Simulation summary

VNi₅, (110) film, t_film ≈ 9 Å, surface ∥ parent {311}_cubic, outermost Ni → Pd by PBEsol => density of states within about 0.2 eV of the Fermi level 0.885 states/eV per atom
La₂Au₄Ag₃, (001) film, about 7 Å thick, orientation given in the ordered crystal's axes, with copper in place of the outermost gold by HSE06 => density of states within about 0.2 eV of the Fermi level 0.545 states/eV per atom
SrSc4Ni5 in P4/mmm, (110) surface, 6.8 Å film by HSE12 => density of states within about 0.2 eV of the Fermi level 0.386 states/eV per atom
Pd₄AgSn, (100) film, about 8 Å thick, orientation given in the ordered crystal's axes, with gold in place of the outermost palladium by PBEsol (remark: doubtful) => density of states within about 0.2 eV of the Fermi level 0.345 states/eV per atom
AmCl₃ (0001) surface in P6₃/m, film 8.2 angstroms in thickness by PBEsol (remark: doubtful) => density of states within about 0.2 eV of the Fermi level 1.745 states/eV per atom, spin polarisation near the Fermi level 100 %
Co₄Pd (10-11) surface in R-3m, film 6.6 angstroms in thickness by optPBE-vdW => density of states within about 0.2 eV of the Fermi level 1.159 states/eV per atom, spin polarisation near the Fermi level -72.10 %, largest spin moment on one atom 1.917 μB
BaCuAlSi2 in I-4m2, (100) surface, 4.3 Å film by LDA => density of states within about 0.2 eV of the Fermi level 0.517 states/eV per atom
CoCu₂Al₄ (0 0 1) surface in C2/m, film 8.0 angstroms in thickness by HISS => density of states within about 0.2 eV of the Fermi level 0.286 states/eV per atom